DFT results

According to PBE0-D3(BJ)/SMD//B3LYP-D4, Si–Cl bond cleavage by F⁻ in Si(SiH3)3–Cl (a cluster model of halogen-etched silicon) in aqueous solution (no further explicit waters, etchant at 1 mol/L, direct path with no adduct) (remark: this method missed its lab check; with so few waters the separated reactants lie too high, so the etchant seems too reactive) has a Gibbs energy of the reactant complex relative to the separated reactants (25 °C) of 17.0 kJ/mol and a Gibbs energy of the product complex relative to the separated reactants (25 °C) of -96.5 kJ/mol. At the ωB97M-V/C-PCM//B3LYP-D4 level, the aqueous cleavage of the Ge-H bond of GeH(GeH3)2-H (a cluster model of germanium) by water (6 further explicit waters, in pure water, direct path with no adduct) (remark: this method missed its lab check) shows a Gibbs energy of the reactant complex relative to the separated reactants (25 °C) of 41.1 kJ/mol, a Gibbs energy of the transition state relative to the separated reactants (Ge-O forms, Ge-H breaks and H transfer, 25 °C) of 208.4 kJ/mol and a Gibbs energy of the product complex relative to the separated reactants (25 °C) of 30.1 kJ/mol.